Simulation summary

a two-atom system of uncharged Ne and W in free space (spin-polarized (unrestricted), lowest state found) was studied in scalar-relativistic r2SCAN, where its difference between the numbers of majority- and minority-spin electrons at 0.25 Å equals 2, its difference between the numbers of majority- and minority-spin electrons at 0.3 Å equals 2, its difference between the numbers of majority- and minority-spin electrons at 0.35 Å equals 2, its difference between the numbers of majority- and minority-spin electrons at 0.4 Å equals 2, its difference between the numbers of majority- and minority-spin electrons at 0.45 Å equals 2 and its difference between the numbers of majority- and minority-spin electrons at 0.5 Å equals 2.
the Σ53 (6-41)[11-2] symmetric tilt grain boundary in CsCl-type IrAl was studied in RPBE (remark: not checked against measurements), where its ideal work of separation equals 2.48 J/m².
gaseous MnH(CO)3 (name: tricarbonylhydridomanganese) was studied in r2SCAN-D4//ωB97X-D3(BJ) (remark: a ground state's spin is unsure), where its singlet–triplet splitting ΔE_ST (singlet minus triplet, no ZPE) equals 0.09 eV and its electronic energy difference E(quintet) − E(triplet) equals 0.66 eV.
A Ga atom (with a share of the trapped electrons; neighbours O at 1.98, 2.04, 2.04 and 2.05 Å; nearest metal Ga at 2.56 Å; 1.64 Å from the defect) at an O vacancy (charge 0; the missing O was bonded to 3 Ga; nearest metals Ga at 1.5 Å, Ga at 1.6 Å, Ga at 2.3 Å, In at 3.1 Å and Ga at 3.4 Å) in indium gallium oxide (amorphous, 1 In per 5 Ga) was studied in HSE06 ΔSCF on r2SCAN geometries (remark: not checked against measurements; a learned potential made the glass), where its Ga 2p BE shift vs. mean Ga BE of the defect-free film equals -0.05 eV.
A surface Ru atom (bonded to 9 Ru, and to S of the adsorbate; 1.2 Å below the adsorbate-free surface's top heavy atom) beside intact adsorbed thiophene on (2×2)-O_hcp/Ru(0001) at θ_O = 0.25 (at a coverage of 0.99/nm²) was studied in r2SCAN+rVV10 (remark: partly dissociated, with a bond stretched by over 18%; a bond of the surface opens), where its minimum bond distance r_min(Ru–Ru) equals 2.56 angstrom, its longest Ru–Ru bond length equals 2.82 angstrom and its surface–adsorbate Ru–S bond length equals 2.34 angstrom.
The etch step (*O)SiF3 + H2O(g) → *OH + SiF3(OH)(g) (H2O breaking the last Si-O back bond; once the site has reacted with 2 HF) on OH-covered amorphous SiO2 (4.1 nm⁻²) (initial bond lengths at one Si site: Si–F 1.57, 1.57, 1.57 Å, Si–O 1.59 Å, cell area 1.45 nm²) was studied in rev-vdW-DF2//r2SCAN+rVV10 (remark: not checked against measurements; one patch of a glass that a learned potential made; one site of one small amorphous model; the surface is metastable, as it has a lower form), where its reactant adsorption energy before reaction (negative means binding) equals -0.81 eV, its overall reaction energy, separated reactants to separated products equals 0.23 eV, its best-site net reaction energy including product desorption, relative to the separated reactants equals 0.23 eV, its E(adsorbed products) − E(separated reactants) equals -0.39 eV and its desorption energy of the product molecule equals 0.61 eV.
An O atom (neighbours Zn at 1.97 Å (which has 4 O), Zn at 1.98 Å (4 O), In at 2.09 Å (5 O), Zn at 2.37 Å (4 O); 2.52 Å from the defect) at an O vacancy holding one H (charge +1; as H on metal; the missing O was bonded to 1 In and 3 Zn; nearest metals Zn at 1.9 Å, Zn at 2.0 Å, In at 2.3 Å, Zn at 2.4 Å and Zn at 3.1 Å) in indium zinc oxide (amorphous, 1 In per 3 Zn) was studied in r²SCAN (remark: such values missed their lab check; a learned potential made the glass), where its ¹⁷O QCC (C_Q) equals 3.88 MHz and its electric field gradient asymmetry parameter equals 0.67.
Within r²SCAN, V_O defect in the interface region of a-Al2O3 on a-In3GaZn2O8 (d = 2.6 Å from interface 1 into a-In3GaZn2O8, first shell 3 In / 1 Zn, E_F = E_V (a-In3GaZn2O8), μ ref. O2 molecule) (remark: one site in one model; the defect moves or rebonds away from this site; a lower structure may be missing; not checked against measurements) is found to have an E_f (q = +2) of 1.17 eV.
Within r2SCAN on r2SCAN+rVV10 geometries, a proton bound to O at the 180° domain wall on (11-20) in R3c LiTaO3 (Y-type wall, q = +1, defect at (0.25, 0.625, 0.875) in the rhombohedral cell of the paraelectric parent, 81 Å² of wall per defect) (remark: not checked against measurements; a deeper place may be missing; uncorrected for its images' field, which can attract the wall) is found to have a defect–domain-wall binding energy (positive = attractive) of 0.084 eV.
Within ωB97M-V//ωB97X-D3(BJ), gaseous Ti(vinyl)(OMe)2 (name: dimethoxo(vinyl)titanium) (remark: not checked against measurements; a ground state's spin is unsure) is found to have an AEA of 0.38 eV.
Within rev-vdW-DF2, the band of the bend of SiH bonded to two C and Si (the higher in wavenumber of 2 such; one mode per cell) at the reacting site before the step C2H2(g) → C2H2* (at the two atoms of one dimer (bare Si and bare Si)) on otherwise H-covered 3C-SiC(001)-2×1 (cell area 1.5 nm²) (remark: less sure, as it couples to atoms that were held) is found to have a harmonic vibrational frequency of 707 cm⁻¹.
Within transition-state theory on r2SCAN+rVV10, the reaction N-Hf(C5H5)(NMe2)2* + N2H4 → N-Hf(C5H5)(NMe2)(NHNH2)* + HNMe2 (co-reactant's ligand exchange; following N-H* + HfCp(NMe2)3 → N-Hf(C5H5)(NMe2)2* + HNMe2; the grafted Hf is bonded to one NH of the surface) on β-Si3N4(0001), surface coverage 6.0 NH2 nm⁻² and 6.0 NH nm⁻² (1.50 nm² surface cell) (remark: this method missed its lab check on barriers) is found to have a base-10 logarithm of the per-site rate (s⁻¹, per free site) of barrier crossing from the gas at 1 Torr and 100 °C of -2.9, a base-10 logarithm of the per-site rate (s⁻¹, per free site) of barrier crossing from the gas at 1 Torr and 200 °C of -1.9, a base-10 logarithm of the per-site rate (s⁻¹, per free site) of barrier crossing from the gas at 1 Torr and 300 °C of -1.2, a base-10 logarithm of the per-site rate (s⁻¹, per free site) of barrier crossing from the gas at 1 Torr and 400 °C of -0.7, a log10 of the rate constant in s⁻¹ from the adsorbed state at 100 °C of 1.5 and a log10 of the rate constant in s⁻¹ from the adsorbed state at 200 °C of 3.7.